Simulation summary

r2SCAN+U, of the electrons alone, at long wavelengths gives VTaO5 (space group P4/n) a birefringence δ of 0.235 and a n of 2.228. r²SCAN predicts that LiBO2 (lithium metaborate) (space group P21) has a ΔEf of -2.54 eV/atom. In experiments on LiBO2 (P21/c), the formation enthalpy is -1032.2 kJ/mol (298.15 K). Boltzmann equation in the hybrid HSE06 predicts that VZnMg6O8 (space group P4/mmm) has a mean relative phonon linewidth at 300 K (BTE, HSE06) of 1.23 %. r²SCAN gives Sn2Rh3Si (space group P-62m) a shear modulus of 68 GPa and a Young's modulus of elasticity of 178 GPa. HSE gives Ir3Sr2O8 (space group C2/m) a calculated band gap Eg of 1.43 eV. r2SCAN0, of the electrons alone, at long wavelengths gives CsYO2 (space group P63/mmc) a birefringence δ of 0.045 and a n of 1.873. G₀W₀@r2SCAN, with spin-orbit coupling where it matters, at 300 K gives WSBr (space group F-43m) a G0W0 hole density-of-states effective mass of 16.99 m_0. Boltzmann equation in the hybrid HSE06 gives β-trisilicon tetranitride an off-diagonal share of the lattice thermal conductivity at 300 K in an HSE06 BTE calculation of 0.10 %, a lattice thermal conductivity anisotropy κ_max/κ_min at 300 K (HSE06) of 2.4, a smallest principal value of the lattice thermal conductivity tensor at 300 K (HSE06) of 137.84 W/(m·K), a HSE06 average phonon linewidth-to-frequency ratio at 300 K of 0.2 % and a HSE06-BTE ⟨κl⟩ at 300 K of 200.27 W/(m·K). As measured, Si3N4 (P63/m) has a thermal conductivity of 0.3 W/(cm K) (β, ceramic, 298 K, hot-pressed). r²SCAN gives HBO2 (metaboric acid) (space group P21/c) a shear modulus of 23 GPa and a Young's modulus of elasticity of 54 GPa. r2SCAN+rVV10 predicts that the (101) surface of Mo2Tc (space group I4/mmm) has an E_surf of 3.53 J/m^2. Boltzmann equation in PET-MAD, on a structure that the potential relaxed and DFT didn't predicts that K3V5O14 (potassium pentavanadate) (space group P31m) (temperature: 300) has an avg. phonon linewidth/frequency (300 K, BTE, ML potential) of 11.97 %. r2SCAN+rVV10 gives Si4BC4P (space group R3m) a bulk modulus K of 214 GPa.